With optB88-vdW//r2SCAN+rVV10, we obtain for the reaction Hf(NMe2)4 → Hf(NMe2)3* + NMe2* (Hf(NMe2)4 = tetrakis(dimethylamido)hafnium) at a full inhibitor layer of butanethiol (bound by BuSH → C4H9S* + ½ H2; 6.5 per nm²), less one molecule per cell, on bare NiAl(110) slab (0.92 nm² cell) (remark: not checked against measurements; a lower path may exist; a surface atom is drawn up, over an unknown barrier; an inhibitor lifts off the surface, over an unknown barrier; an unconfirmed saddle; includes a rearrangement of the surface; the inhibitors move aside, over an unknown barrier; the reference layer relaxed to a lower form) an energy of the transition state with respect to the separated reactants of 1.26 eV, a transition-state energy relative to the adsorbed state of 2.38 eV and a ΔE‡ shift of the TS level by the inhibitor (inhibited − uninhibited, best site on each) of 2.85 eV.